Simulation summary

Ga on Dy's site in Dy2O3 (Ia-3) (on the 8a site with 6 O neighbours at a mean 2.28 Å) was studied in r2SCAN meta-GGA, where its Bader charge of the Ga atom (defect charge +2) equals 1.97 e, its Bader charge of the Ga atom (defect charge 0) equals 1.95 e and its Bader charge of the Ga atom (defect charge -2) equals 0.73 e. Within r²SCAN+rVV10, the etch step (*Si)2(*SiCl)SiCl + NH3(g) → (*Si)2(*SiCl)Si(NH2) + HCl(g) (NH3 replacing Cl) on Si(100)-(2×1):Cl with one Cl per dimer atom (1.18 nm² supercell) (remark: not checked against measurements) is found to have an adsorption energy before reaction (negative if bound) of -0.16 eV, a reaction energy (from the separated reactants to the separated products) of 0.39 eV, a reaction energy (from the separated reactants to the adsorbed products, before desorption) of 0.19 eV and a desorption energy of the gaseous product of 0.20 eV.